ZrF4 (C2/c): calculated and measured properties

### Density
| source | value | notes |
|---|---|---|
| r2SCAN meta-GGA | 4.53 g/cm³ | calculated |
| expt. | 4.66 g/cm³ | X-ray |
| expt. | 4.6 g/cm³ | 289 K |

### Formation energy
| source | value | notes |
|---|---|---|
| r2SCAN meta-GGA | -4.039 eV/atom | calculated |
| expt. | -1911.3 kJ/mol, or -3.9619 eV/atom | formation enthalpy, monoclinic, 298 K |
| expt. | -1911 kJ/mol, or -3.961 eV/atom | formation enthalpy, 298 K, fluorine bomb calorimetry |

### Cohesive energy
| source | value | notes |
|---|---|---|
| r2SCAN meta-GGA | 5.88 eV/atom | calculated |
| expt. | 5.85 eV per atom | heats of formation |